{"formula": "substitutional nitrogen (N_O) with additional hydrogen near the a-HfO₂/a-In₃GaZn₂O₈ heterointerface", "case": "6.4 angstroms inside the In₃GaZn₂O₈ (amorphous) from interface 1", "xc": "HSE06", "remark": "one site in one model; includes a wider rearrangement of the stack; the passivant doesn't stay bonded at the defect; binding against interstitial H probably comes from the glass's unlike sites, not an attraction; not checked against measurements", "binding energy (positive if bound) relative to interstitial H 6.3 Å into the amorphous In3GaZn2O8 (Fermi level at mid-gap of amorphous In3GaZn2O8) [eV]": 0.32}